1. Hf10NbAlSb4 in I422: r2SCAN volume per atom 21.2 Å^3/atom